Calculated properties

clean (110) surface of tungsten, tricarbonyl(cycloheptatriene)molybdenum adsorbed on a full inhibitor layer of acetylacetone (enol) (bound by Hacac → C5H7O2* + ½ H2; 2.7 per nm²), less one molecule per cell,, 1.48 nm² periodic slab model by transition-state theory on optB88-vdW//r2SCAN+rVV10 (remark: not checked against measurements; with estimated vibrations) → activation energy for molecular desorption from the Arrhenius equation at 250 °C 3.58 eV, 150 °C rate constant for desorption as the intact molecule, as log10(k/s⁻¹) -21.1, 250 °C rate constant for desorption as the intact molecule, as log10(k/s⁻¹) -12.9, 350 °C rate constant for desorption as the intact molecule, as log10(k/s⁻¹) -7.4
clean TiN (100) facet, WCl5 adsorbed on a full inhibitor layer of acetylacetone (enol) (bound by Hacac → C5H7O2* + ½ H2; 3.4 per nm²), less one molecule per cell,, 1.78 nm² periodic slab model by transition-state theory on r2SCAN+rVV10 (remark: not checked against measurements; with estimated vibrations) → activation energy for molecular desorption from the Arrhenius equation at 400 °C 2.70 eV, log10 of the attempt frequency for molecular desorption in s⁻¹ at 400 °C 19.6, 250 °C rate constant for desorption as the intact molecule, as log10(k/s⁻¹) -6.4, 400 °C rate constant for desorption as the intact molecule, as log10(k/s⁻¹) -0.6, 550 °C rate constant for desorption as the intact molecule, as log10(k/s⁻¹) 3.1
clean (0001) surface of ruthenium, CF3COOH adsorbed, 1.01 nm² periodic slab model by transition-state theory on r2SCAN+rVV10 → activation energy for molecular desorption from the Arrhenius equation at 250 °C 1.36 eV, log10 of the attempt frequency for molecular desorption in s⁻¹ at 250 °C 18.3, 150 °C rate constant for desorption as the intact molecule, as log10(k/s⁻¹) 2.0, 250 °C rate constant for desorption as the intact molecule, as log10(k/s⁻¹) 5.2, 350 °C rate constant for desorption as the intact molecule, as log10(k/s⁻¹) 7.3, 450 °C rate constant for desorption as the intact molecule, as log10(k/s⁻¹) 8.7
amorphous Si₃N₄ with 4.3 NH₂ and 4.3 NH per 100 Å² of surface, H2O adsorbed on a full inhibitor layer of acetic acid (bound by AcOH + NH2* → C2H3O2* + NH3; 4.3 per nm²), 1.16 nm² periodic slab model by transition-state theory on optB88-vdW//r2SCAN+rVV10 (remark: r2SCAN+rVV10 missed its lab check on layers' densities and losses; one patch of a glass that a learned potential made; the slab has a lower form) → activation energy for molecular desorption from the Arrhenius equation at 250 °C 0.51 eV, 150 °C rate constant for desorption as the intact molecule, as log10(k/s⁻¹) 9.8, 250 °C rate constant for desorption as the intact molecule, as log10(k/s⁻¹) 11.0, 350 °C rate constant for desorption as the intact molecule, as log10(k/s⁻¹) 11.7, 450 °C rate constant for desorption as the intact molecule, as log10(k/s⁻¹) 12.3
a-Al₂O₃ (7.2 OH/nm²), tricarbonyl(cycloheptatriene)molybdenum adsorbed on a full inhibitor layer of acetylacetone (enol) (bound by Hacac + OH* → C5H7O2* + H2O; 3.6 per nm²), less one molecule per cell,, 1.11 nm² periodic slab model by transition-state theory on r2SCAN+rVV10 (remark: not checked against measurements; one patch of a glass that a learned potential made; the slab has a lower form; with estimated vibrations) → activation energy for molecular desorption from the Arrhenius equation at 250 °C 0.62 eV, log10 of the attempt frequency for molecular desorption in s⁻¹ at 250 °C 17.9, 150 °C rate constant for desorption as the intact molecule, as log10(k/s⁻¹) 10.6, 250 °C rate constant for desorption as the intact molecule, as log10(k/s⁻¹) 12.0, 350 °C rate constant for desorption as the intact molecule, as log10(k/s⁻¹) 12.9
a-SiO₂ (4.1 OH/nm²), tris(dimethylamino)(methyl)silane adsorbed, 1.45 nm² periodic slab model by transition-state theory on HSE06-D3(BJ)//r2SCAN+rVV10 (remark: not checked against measurements; one patch of a glass that a learned potential made; the slab has a lower form) → activation energy for molecular desorption from the Arrhenius equation at 250 °C 1.18 eV, 150 °C rate constant for desorption as the intact molecule, as log10(k/s⁻¹) 6.3, 250 °C rate constant for desorption as the intact molecule, as log10(k/s⁻¹) 9.0, 350 °C rate constant for desorption as the intact molecule, as log10(k/s⁻¹) 10.8, 450 °C rate constant for desorption as the intact molecule, as log10(k/s⁻¹) 12.1
disordered RuO₂ layer on Ru(0001), with 3.8 OH per nm² (a model of ruthenium's native oxide), tetrakis(dimethylamido)hafnium adsorbed, 1.57 nm² periodic slab model by transition-state theory on optB88-vdW//r2SCAN+rVV10 (remark: not checked against measurements; a structure isn't fully relaxed; includes a change of the surface's moments; includes a rearrangement of the surface; its electronic state is in doubt; one patch of a glass that a learned potential made) → activation energy for molecular desorption from the Arrhenius equation at 250 °C 3.22 eV, 150 °C rate constant for desorption as the intact molecule, as log10(k/s⁻¹) -15.7, 250 °C rate constant for desorption as the intact molecule, as log10(k/s⁻¹) -8.4, 350 °C rate constant for desorption as the intact molecule, as log10(k/s⁻¹) -3.4, 450 °C rate constant for desorption as the intact molecule, as log10(k/s⁻¹) 0.2
a-HfO₂ (6.7 OH/nm²), bis(ethylcyclopentadienyl)ruthenium adsorbed on a full inhibitor layer of 3-hexyne (bound by hexyne + H* → C6H11*; 2.5 per nm²), less one molecule per cell,, 1.19 nm² periodic slab model by transition-state theory on rev-vdW-DF2//r2SCAN+rVV10 (remark: not checked against measurements; crowded by its periodic images; one patch of a glass that a learned potential made; with estimated vibrations) → activation energy for molecular desorption from the Arrhenius equation at 250 °C 0.75 eV, 150 °C rate constant for desorption as the intact molecule, as log10(k/s⁻¹) 9.3, 250 °C rate constant for desorption as the intact molecule, as log10(k/s⁻¹) 11.0, 350 °C rate constant for desorption as the intact molecule, as log10(k/s⁻¹) 12.2
hydroxylated m-ZrO₂(-111) with 4.5 × 10¹⁴ bridging OH/cm², tricarbonyl(trimethylenemethane)ruthenium adsorbed on a full inhibitor layer of butylphosphonic acid (bound by BuPO3H2 + OH* → PC4H10O3* + H2O; 4.5 per nm²), less one molecule per cell,, 1.33 nm² periodic slab model by transition-state theory on r2SCAN+rVV10 (remark: not checked against measurements; the reference layer relaxed to a lower form; with estimated vibrations) → activation energy for molecular desorption from the Arrhenius equation at 250 °C 0.48 eV, log10 of the attempt frequency for molecular desorption in s⁻¹ at 250 °C 17.6, 150 °C rate constant for desorption as the intact molecule, as log10(k/s⁻¹) 11.8, 250 °C rate constant for desorption as the intact molecule, as log10(k/s⁻¹) 12.9
clean (111) surface of copper, bis(ethylcyclopentadienyl)ruthenium adsorbed on a full inhibitor layer of hexafluoroacetylacetone (enol) (bound by Hhfac → C5HO2F6* + ½ H2; 2.7 per nm²), less one molecule per cell,, 1.48 nm² periodic slab model by transition-state theory on r2SCAN+rVV10 (remark: not checked against measurements; the inhibitors move aside, over an unknown barrier; with estimated vibrations) → activation energy for molecular desorption from the Arrhenius equation at 250 °C 1.32 eV, log10 of the attempt frequency for molecular desorption in s⁻¹ at 250 °C 18.2, 150 °C rate constant for desorption as the intact molecule, as log10(k/s⁻¹) 2.5, 250 °C rate constant for desorption as the intact molecule, as log10(k/s⁻¹) 5.5, 350 °C rate constant for desorption as the intact molecule, as log10(k/s⁻¹) 7.6
clean (110) surface of molybdenum, bis(ethylbenzene)molybdenum adsorbed on a full inhibitor layer of aniline (bound by aniline → C6H6N* + ½ H2; 2.6 per nm²), less one molecule per cell,, 1.54 nm² periodic slab model by transition-state theory on optB88-vdW//r2SCAN+rVV10 (remark: not checked against measurements; a structure isn't fully relaxed; with estimated vibrations) → activation energy for molecular desorption from the Arrhenius equation at 250 °C 1.54 eV, 150 °C rate constant for desorption as the intact molecule, as log10(k/s⁻¹) 0.6, 250 °C rate constant for desorption as the intact molecule, as log10(k/s⁻¹) 4.2, 350 °C rate constant for desorption as the intact molecule, as log10(k/s⁻¹) 6.6
AlN(0001) with every outermost Al atom capped, 75% by NH₂ and 25% by NH₃, Hf(NO3)4 adsorbed, 1.00 nm² periodic slab model by transition-state theory on HSE06-D3(BJ)//r2SCAN+rVV10 (remark: not checked against measurements; the adsorbed molecule has a nearly broken bond; the polar slab has an unscreened field) → activation energy for molecular desorption from the Arrhenius equation at 250 °C 0.71 eV, 150 °C rate constant for desorption as the intact molecule, as log10(k/s⁻¹) 11.4, 250 °C rate constant for desorption as the intact molecule, as log10(k/s⁻¹) 13.0